Calculations on a nearest-neighbor Ti_{In}–C_{O} pair in bixbyite In₂O₃ (charge +2, C1 symmetry, local vibrational mode: the 2nd highest of 2, mainly a stretch of Ti-C) with r2SCAN (remark: its lab check passed, but had no case like this) yield a harmonic wavenumber of 696 cm-1, a harmonic wavenumber (¹³C in place of ¹²C at the defect's C) of 677 cm-1 and a harmonic wavenumber (⁴⁶Ti in place of ⁴⁸Ti at a Ti 2.00 Å from the defect's C) of 699 cm-1.
With DD-r2SCAN, we obtain for a Sc_{Ce} center in ceria (CeO₂) (space group Fm3̄m, No. 225) (total magnetization (μB): 3 for q = +2, 2 for q = +1) (remark: the same atoms are lower as another defect; such values missed their lab check) an effective phonon energy (charge +2, along the +2/+1 configuration coordinate) of 30 meV, a relaxation energy (charge +1, from the geometry of charge +2) of 1.33 eV, a Huang Rhys factor (charge +1, from the geometry of charge +2) of 37, an effective phonon energy (charge +1, along the +2/+1 configuration coordinate) of 33 meV and an emission width at 0 K (electron capture at charge +2) of 0.52 eV.